{"formula": "ordered In0.875Al0.125As", "sg": "F-43m", "case": "Fe interstitial (Fe_i)", "xc": "the study of a defect in HSE06 (with r²SCAN+rVV10's lattice and size correction)", "defect's deepest level by HSE06, from the nearer band edge [eV]": 0.11}
{"formula": "Sb4Te3Se3", "sg": "Cm", "case": "F on Se's site", "xc": "a hydrogen-like model (on r²SCAN+rVV10's band mass)", "remark": "a hydrogen-like estimate", "defect's deepest level by HSE06, from the nearer band edge [eV]": 0.00, "F's donor level below the conduction-band bottom, by HSE06 [eV]": 0.00}